Simulation summary

compound; space group; system; functional; remark; result; lab value
intermetallic Ni2AuIn4; R-3m; -; PBEsol; without LO-TO splitting; highest-frequency Γ mode without LO–TO splitting 191 cm-1; -
Ag2SnGeSi2P6; P1; P1 order with 57% unlike pairs; PET-MAD-S 1.6 (machine-learned potential); -; formation energy from the elements -0.07 eV/atom; -
AlGaPSb; P-4m2; -; PBEsol; without LO-TO splitting; highest-frequency Γ mode without LO–TO splitting 395 cm-1; -
cesium fluorosilicate; Fm-3m; using the Cs2GeF6 cell parameters; r2SCAN; -; "lowest zone-center optical phonon frequency (negative if imaginary) 60.70 cm-1; average electronic part of the relative permittivity 1.935; directionally averaged long-wavelength refractive index 1.391; birefringence (ne − no) 0.000"; unstrained Cs2SiF6 (Fm-3m): refractive index 1.3847 (at 589 nm)
intermetallic RuCoNiAl3; P3m1; -; r2SCAN; -; density of states within about 0.4 eV of the Fermi energy 0.412 states/eV per atom; -
ordered CdS0.5Se0.5; R-3m; -; HSE12s; -; calculated energy gap 0.74 eV; -
Lu2Pt2O7; Fd-3m; -3.6% biaxial strain in the (111) plane; PBEsol; -; average electron effective mass 1.15 m0; -
strontium peroxide; I4/mmm; -; HSE06; -; "unit-cell parameter a 3.538 Å; lattice parameter c 6.698 Å; calculated density 4.738 g/cm3; average nearest-neighbor distance ⟨dNN⟩ 1.846 Å; d_min(Sr–first shell) 2.607 Å; distance from Sr to its farthest first-shell neighbor 2.616 Å"; a = 3.57, c = 6.63 Å (tetragonal, X-ray diffraction), density 4.78 g/cm³
Ca3SiO; Pnma; at a pressure of 3 GPa; HSE06; -; "distance from Si to its farthest first-shell neighbor 3.498 Å; relative change in volume ΔV/V0 -4.242 %"; -
CdAl4SbAs3Se; Pm; +1.5% biaxial strain in the (100) plane; HSE06; -; "unit-cell parameter a 7.088 Å; cell parameter along the b axis 4.189 Å; lattice parameter c 17.44 Å; calculated density 4.182 g/cm3; average nearest-neighbor distance ⟨dNN⟩ 2.501 Å; d_min(Cd–first shell) 2.627 Å"; -
Fr2AsOF5; I4mm; -; r2SCAN; -; average electron effective mass 0.66 m0; -
CrTi2Te4; C2/m; spins up-up-down; BEEF-vdW; -; "density of states within about 0.4 eV of the Fermi energy 0.822 states/eV per atom; spin polarization near the Fermi level 6.07 %; largest atomic spin magnetic moment 3.520 μB"; -
BaPtTeO6; P312; -; r2SCAN; -; bulk modulus B0 103 GPa; -
Ti8C2N3; C2/m; at a pressure of 6 GPa; HSE06; -; density of states within about 0.4 eV of the Fermi energy 0.365 states/eV per atom; -
intermetallic MgCo2In; P4/mmm; -; MACE-MPA-0 (machine-learned potential); without LO-TO splitting; highest-frequency Γ mode without LO–TO splitting 287 cm-1; -
barium silver fluoride (BaAgF6); R-3m; -; PET-MAD-S 1.6 (machine-learned potential); without LO-TO splitting; highest-frequency Γ mode without LO–TO splitting 528 cm-1; -